Calculated properties

Task: estimate the r2SCAN meta-GGA result for the Vac_Mg^0 defect in MgHfAl2 (space group P4/mmm) (32-atom cell).
Answer: D(E) averaged from about 0.4 eV below to about 0.4 eV above E_F 0.306 states/eV per atom

Q: What does DFT-LDA give for the Vac_O^0 defect (next to 2 Ru and 1 W) in NbWRu2O8 (space group Pmmm) (36-atom cell)?
A: The D(E) averaged from about 0.4 eV below to about 0.4 eV above E_F is 0.604 states/eV per atom.

Q: What does r2SCAN meta-GGA give for MoPd2Ge3 (space group Pmc21)?
A: The D(E) averaged from about 0.4 eV below to about 0.4 eV above E_F is 0.294 states/eV per atom.

Q: What does GGA-PBEsol give for the Vac_Ni^0 defect (next to 3 Mo, 2 Ni and 5 Si) in MoNi2Si3 (space group Pmc21) (24-atom cell)?
A: The D(E) averaged from about 0.4 eV below to about 0.4 eV above E_F is 0.294 states/eV per atom.

Task: estimate the HSE06 hybrid DFT result for VTaO4 (space group I-4m2).
Answer: D(E) averaged from about 0.4 eV below to about 0.4 eV above E_F 0.001 states/eV per atom and largest on-site spin moment 1.669 μB

Q: What does HSE06 hybrid DFT give for Se substituting for S (site 2 of 2) in Sc4CS3 (space group I4/mmm) (1 in 12)?
A: The D(E) averaged from about 0.4 eV below to about 0.4 eV above E_F is 0.289 states/eV per atom.

Task: estimate the DFT-LDA result for the B_C defect (site 3 of 5) in Si6C5Ge (space group Pm) (1 in 10).
Answer: D(E) averaged from about 0.4 eV below to about 0.4 eV above E_F 0.051 states/eV per atom

Task: estimate the SG4 result for the Ga_Si defect in CsCl-type FeSi (1 in 16).
Answer: D(E) averaged from about 0.4 eV below to about 0.4 eV above E_F 0.275 states/eV per atom

Task: estimate the BEEF-vdW result for Hf2Zr5TaN8 (space group P1).
Answer: D(E) averaged from about 0.4 eV below to about 0.4 eV above E_F 0.284 states/eV per atom

Task: estimate the HISS result for the Vac_Ti^0 defect (site 4 of 4) in Ti3Se5 (space group P-1) (32-atom cell).
Answer: D(E) averaged from about 0.4 eV below to about 0.4 eV above E_F 0.212 states/eV per atom

Q: What does DFT-LDA give for HfZr2Pt2NiAl3 (space group Amm2)?
A: The D(E) averaged from about 0.4 eV below to about 0.4 eV above E_F is 0.443 states/eV per atom.

Task: estimate the WC result for SrLaAg10 (space group Pmmm).
Answer: D(E) averaged from about 0.4 eV below to about 0.4 eV above E_F 0.494 states/eV per atom